Calculated properties

According to r2SCAN, CaCu3Ru4O12 in Im-3 has a density of 6.75 g/cm³, an energy above competing phases of 2 meV/atom, a cohesive energy of 4.93 eV/atom and a states at Fermi level of 0.31 per eV per atom.
At the r²SCAN+rVV10 level, monoclinic KPdAlCl6 in P21/m, no. 11 shows a density of 2.67 g/cm³ and a cohesive energy of 3.46 eV/atom.
According to r2SCAN, TaCoGe in Pnma has a density of 12.57 g/cm³, an energy above competing phases of 116 meV/atom, a cohesive energy of 5.85 eV/atom and a states at Fermi level of 0.22 per eV per atom.
At the r²SCAN+U level, orthorhombic Li2MnBr4 in Cmmm, no. 65 shows a density of 3.85 g/cm³ and an energy above competing phases of 3 meV/atom.
According to r²SCAN+rVV10, monoclinic AgCrPS5 in C2/m, no. 12 has a density of 3.49 g/cm³, an energy above competing phases of 103 meV/atom, a cohesive energy of 3.63 eV/atom and a states at Fermi level of 0.31 per eV per atom.
According to r2SCAN, cubic ScAgSn in F-43m, no. 216 (no spin) has a density of 6.63 g/cm³, a cohesive energy of 3.86 eV/atom and a states at Fermi level of 0.124 per eV per atom.
According to r2SCAN, Lu3Pt2CuIn3 in P-62m has a density of 12.04 g/cm³, an energy above competing phases of -39 meV/atom, a cohesive energy of 4.85 eV/atom and a states at Fermi level of 0.46 per eV per atom.
According to r²SCAN+D4, (HClO)(Cl2O) in P21 has a density of 1.77 g/cm³ and an energy above competing phases of 241 meV/atom.
At the r2SCAN level, tetragonal Hf2Ti2Ag3 in I4/mmm, no. 139 shows a density of 9.92 g/cm³, an energy above competing phases of 29 meV/atom, a cohesive energy of 4.44 eV/atom and a states at Fermi level of 0.38 per eV per atom.
According to r2SCAN, orthorhombic MnFe3Ge2 in Amm2, no. 38 has a density of 7.94 g/cm³, an energy above competing phases of 64 meV/atom, a cohesive energy of 4.21 eV/atom and a states at Fermi level of 0.35 per eV per atom.
At the r²SCAN+rVV10 level, La3(CN2)4I in P21/m shows a density of 4.58 g/cm³ and a cohesive energy of 6.23 eV/atom.
At the r2SCAN level, tetragonal YNi2B3 in I4/mmm, no. 139 shows a density of 5.89 g/cm³, an energy above competing phases of 154 meV/atom, a cohesive energy of 5.76 eV/atom and a states at Fermi level of 0.30 per eV per atom.
According to r2SCAN, perovskite BiRhO3 has a density of 9.82 g/cm³, an energy above competing phases of 25 meV/atom and a cohesive energy of 4.32 eV/atom.
At the r²SCAN+rVV10 level, orthorhombic Li2MgSiSe4 in Pmn21, no. 31 shows a density of 3.41 g/cm³ and a cohesive energy of 3.71 eV/atom.
At the r2SCAN level, rock-salt TlBr shows a density of 6.32 g/cm³ and a cohesive energy of 2.68 eV/atom. Experiment gives TlBr (Pm-3m) a density of 7.54 g/cm³ and a cohesive energy of 2.4 eV per atom.
According to r2SCAN, Co7Al in P-6m2 has a density of 8.34 g/cm³, an energy above competing phases of 99 meV/atom, a cohesive energy of 4.62 eV/atom and a states at Fermi level of 0.78 per eV per atom.
According to r²SCAN+D4, triclinic P4S6I2 in P1, no. 1 has a density of 2.58 g/cm³ and an energy above competing phases of 78 meV/atom.
At the r2SCAN level, trigonal Li2ZrF6 shows a density of 3.69 g/cm³, an energy above competing phases of -10 meV/atom and a cohesive energy of 5.26 eV/atom.
At the PBE level, orthorhombic Sc2O3 in Immm, no. 71 shows a density of 3.59 g/cm³ and a cohesive energy of 7.00 eV/atom. Experimentally, Sc2O3 (Ia-3) has a cohesive energy of 7.07 eV per atom (heats of formation). Experimentally, Sc2O3 (cubic, Ia-3) has a density of 3.86 g/cm³ (293 K).
At the r2SCAN level, orthorhombic Pr2Al5Si in Amm2, no. 38 shows a density of 4.41 g/cm³, an energy above competing phases of 29 meV/atom and a states at Fermi level of 0.15 per eV per atom.
At the r2SCAN level, orthorhombic Cs2PtAs2 in Cmcm, no. 63 shows a density of 5.57 g/cm³, an energy above competing phases of -24 meV/atom and a cohesive energy of 3.21 eV/atom.
At the PBE level, cubic FeBe4Al in F-43m, no. 216 shows a density of 3.67 g/cm³, an energy above competing phases of -70 meV/atom, a cohesive energy of 4.11 eV/atom and a states at Fermi level of 0.59 per eV per atom.
According to r²SCAN+rVV10, monoclinic Cu3MgBr5 in Cm, no. 8 has a density of 4.58 g/cm³ and a cohesive energy of 3.10 eV/atom.
At the r2SCAN level, hexagonal Mn2(CN2)S in P-6m2, no. 187 shows a density of 3.76 g/cm³, an energy above competing phases of 46 meV/atom and a cohesive energy of 4.97 eV/atom.
According to r²SCAN+U, orthorhombic AgCdZnF5 in Pmmm, no. 47 (no spin) has a density of 4.44 g/cm³.
At the r²SCAN+U level, tetragonal Rb2MgCrF6 in P4/mmm, no. 123 shows a density of 4.22 g/cm³ and an energy above competing phases of 38 meV/atom.
At the r2SCAN level, RbPt3Hg4Bi in P6/mmm shows a density of 13.08 g/cm³, a cohesive energy of 2.60 eV/atom and a states at Fermi level of 0.44 per eV per atom.
According to PBE, cubic InPO3 in P-43m, no. 215 has a density of 2.19 g/cm³, an energy above competing phases of 131 meV/atom and a cohesive energy of 4.73 eV/atom.
At the PBE level, orthorhombic Bi2O2S in Pnnm, no. 58 shows a density of 8.56 g/cm³, an energy above competing phases of -11 meV/atom and a cohesive energy of 3.81 eV/atom.
At the r²SCAN+U level, Ni7O8 in Fm-3m shows a density of 6.27 g/cm³.
According to r2SCAN, rhombohedral LiV3O6 in R3, no. 146 has a density of 4.45 g/cm³, a cohesive energy of 5.87 eV/atom and a states at Fermi level of 0.429 per eV per atom.
According to r2SCAN, hexagonal TaOs3SiB in P-62m, no. 189 has a density of 17.17 g/cm³, an energy above competing phases of 45 meV/atom, a cohesive energy of 7.65 eV/atom and a states at Fermi level of 0.26 per eV per atom.